| formula | symmetry | case | theory | remark | result |
|---|---|---|---|---|---|
| HfSiO4 | I41/amd | Se on O's site | r²SCAN with HSE06 band edges | such peaks were too low in GaN | emission peak if radiative (electron capture at charge +1) 4.18 eV |
| InAl3P4 | P-43m | I on P's site, an ordered alloy | r²SCAN with HSE06 band edges | such peaks were too low in GaN | emission peak if radiative (hole capture at charge 0) 1.68 eV |
| ordered Ga$_{0.5}$Al$_{0.5}$Sb | P$\bar{4}$m2 | interstitial ruthenium atom (Ru$_\text{i}$), ordered phase of the alloy | r²SCAN+rVV10 with HSE06 band edges | a lower state may be missing; a charge may not be stable; such peaks were too low in GaN | emission peak if radiative (electron capture at charge +1) 0.74 eV |
| MgZn7Se8 | F-43m | Cr on Mg's site, an ordered alloy | r²SCAN with HSE06 band edges | such peaks were too low in GaN; this method missed its lab check on levels | emission peak if radiative (electron capture at charge +1) 1.29 eV |
| ordered Hf$_{0.5}$Zr$_{0.5}$O$_{2}$ | P$\bar{1}$ | calcium replacing hafnium (CaHf), ordered phase of the alloy | r²SCAN with HSE06 band edges + a polaron self-interaction correction | a charge may not be stable; such peaks were too low in GaN | emission peak if radiative (electron capture at charge -1) 2.86 eV |
| ordered ZnSe$_{0.25}$S$_{0.75}$ | P$\bar{4}$3m | chromium replacing zinc (CrZn), ordered phase of the alloy | r²SCAN with HSE06 band edges | such peaks were too low in GaN; this method missed its lab check on levels | emission peak if radiative (electron capture at charge +1) 1.65 eV |
| Al7BN8 | Cm | interstitial K, an ordered alloy | r²SCAN with HSE06 band edges | a lower state may be missing; the guest may have taken a host atom's site; the carriers may be the host's own; such peaks were too low in GaN | emission peak if radiative (hole capture at charge 0) 2.12 eV |